DFT results

Task: estimate the r2SCAN+U result for Sr₂FeSnO₆ (P4/mmm).
Answer: number of electrons in occupied 2p states per O atom 5.2 and oxygen 2p band centre (filled states only, Fermi level at zero) -2.42 eV